{"formula": "a-Co79B8Zr8Si5", "xc": "DFT-r2SCAN", "remark": "a learned potential made the glass; the density missed its lab check", "mean coordination by solid-angle shells": 12.185, "mean bond length by solid-angle shells [Å]": 2.523}
{"formula": "monoclinic Al2GaSb3", "sg": "Cc", "case": "antisite Sb on the Ga sublattice (SbGa)", "xc": "DD-RSH-CAM", "remark": "further charges may be stable", "(2+/+) thermodynamic transition level above the valence band edge [eV]": 0.54, "(+/0) thermodynamic transition level above the valence band edge [eV]": 0.85, "donor ionization energy (+/0) [eV]": 0.78}
{"formula": "Ca2AlF8", "sg": "C2/m", "xc": "r²SCAN shifted to the HSE06 gap", "589 nm absorption coefficient due to k-conserving transitions [per μm]": 25}
{"formula": "monoclinic Zn8Au2Pt", "sg": "C2/m", "xc": "DFT-r2SCAN", "main component Vzz of the EFG tensor at Pt [×10²¹ V/m²]": -7.84, "η of the EFG at Pt": 0.83, "main component Vzz of the EFG tensor at Au [×10²¹ V/m²]": 20.7, "η of the EFG at Au": 0.27, "size of the Au NMR quadrupolar coupling CQ [MHz]": 274, "maximum gold nuclear quadrupole resonance (NQR) frequency [MHz]": 139}